DFT results

DFT-PBEsol gives Nb5MoSi2 (niobium molybdenum silicide) in No. 115 a density of states within about 0.4 eV of the Fermi energy of 0.914 states/eV per atom.

PBEsol+D3(BJ) predicts that a Se-on-As substitution (Se(As)) (next to 2 Al and 2 B) in AlAs2B in No. 115 (1 in 16) (remark: doubtful: it includes the strain energy of another functional's geometry) has an energy of substitution of 0.44 eV.

DFT-r2SCAN predicts that a Si-on-P substitution (Si(P)) (next to 2 Al, 1 Ga and 1 P) in ordered Ga0.5Al0.5P in No. 11 (1 in 16) has an a-axis length of 6.669 Å, a unit-cell edge length b of 3.864 Å, a c-axis length of 6.854 Å, an average bond length at the dopant site (4 nearest neighbors) of 2.375 Å and a volume change per atom of 0.615 %.

DFT (LDA) predicts that the (100) surface plane of CsNaTe (cesium sodium telluride) in No. 129 (10.5 Å film) has an IP of 3.82 eV.